Calculated properties

Compound  Space group  Case  Theory  Remark  Result
dried amorphous SiO$_2$ surface with strained, exposed Si and a free OH density of 1.4 nm⁻²  -  N atom (bonded to 2 C and Zr) of intact adsorbed ZrCp(NMe2)3, areal coverage of 0.69 per square nanometer  r2SCAN+rVV10  one small patch, and a learned potential made the glass; the surface is metastable, as it has a lower form; partly dissociated, with a bond stretched by over 18%; at best metastable, as a reacted form is lower  bond length N-C 1.45 Å; bond length N-Zr 2.04 Å; height above the adsorbate-free surface's top heavy atom 2.5 Å
W$_5$Si$_3$  I4/mcm  N$_\text{i}$-Vac$_\text{W}$, vacancy on the 16k W site, in a hole beside the vacant site  RPBE  not checked against measurements; a lower pair with a displaced host atom isn't counted  formation energy relative to that of N's most stable site (extreme W-rich limit, where a native defect costs no energy) 1.25 eV; formation energy relative to that of N's most stable site (extreme Si-rich limit, where a native defect costs no energy) 0.74 eV; formation energy relative to that of N's most stable site (chemical potentials midway between their two extremes) 0.74 eV
PtSSe (S-Pt-Se from the top) on SnS$_2$ in the AbC BcA stacking  -  anion positions in capital letters, lowest plane first, strained to remove the lattice mismatch  optB86b-vdW  not checked against measurements  electrostatic potential step (vacuum above minus below) -658.2 mV; interlayer shear mode of rigid layers 18.7 cm-1; interlayer breathing mode of rigid layers 31.1 cm-1
Pca2₁ HfO$_2$ with Sc on 9.38% and V on 9.38% of the cation sites  -  stress-free, one Hf$_{26}$Sc$_3$V$_3$O$_{64}$ SQS, monodomain, 1 = long axis, 3 = polarization direction with fluorite as the nonpolar reference  HSE06  not checked against measurements; uncertain, as one strain is very soft  piezoelectric constant d31 -4.7 pm/V; piezoelectric constant d32 -0.7 pm/V; piezoelectric constant d15 -13.3 pm/V; piezoelectric constant d24 -1.2 pm/V
CdTe  F-43m  compressive loading in the [110] direction, uniaxial stress state  r2SCAN  -  distance between the Cd-Te neighbours that the load stretches most (at 10% compressive strain) 2.809 Å
baddeleyite (ZrO$_2$)  -  Nb$_\text{Zr}$-F$_\text{i}$, charge -1, spin 1/2, about C1 symmetry, nucleus: O with 1 Nb at 1.99 Å and 2 Zr at 2.07 to 2.08 Å, 1.99 Å from the atom with the most spin  HSE06  -  isotropic ¹⁷O hyperfine coupling a 3.94 MHz; axial ¹⁷O hyperfine coupling b (A∥ = a + 2b) -3.89 MHz; quadrupole coupling eQVzz/h of ¹⁷O 2.16 MHz; field-gradient asymmetry η 0.78; net spin on the atom (in its Voronoi cell) 0.033 electrons; net p spin on the atom (in its PAW sphere) 0.004 electrons
the reaction Mo((CH3)3CN)2(CH3NCH2)(N(CH3)2)* → Mo((CH3)3CN)2(N(CH3)2)* + CH3NCH2* on Mo/Si-terminated tetragonal MoSi2(110)  -  -  rev-vdW-DF2  this method missed its lab check; the barrier may be too low, as DFT didn't follow the whole path  activation barrier from the adsorbed reactant 0.41 eV
amorphous oxide of Ga and Zn in the atomic ratio 5:1  -  O atom (bonded to 3 Ga and 1 Zn; 2.39 Å from the defect) at an O vacancy holding one H (charge +1; as H on metal; the missing O was bonded to 3 Ga; nearest metals Ga at 1.7 Å, Ga at 2.7 Å, Ga at 2.8 Å, Ga at 3.1 Å and Ga at 3.4 Å)  HSE06 on r2SCAN geometries  such values missed their lab check; a learned potential made the glass  quadrupole coupling C_Q of ¹⁷O 4.71 MHz